First-principles data

wurtzite AlSb, (11-20) slab, 8.7 Å slab | GGA-PBEsol | VBM depth below vacuum 5.08 eV; vs experimental value: AlSb (phase not stated): ionisation energy 5.22 eV (photothreshold)
cubic InN, (110) slab, 10.6 Å slab | GGA-PBE (remark: doubtful: it includes the strain energy of another functional's geometry) | surface energy γ 1.29 J/m²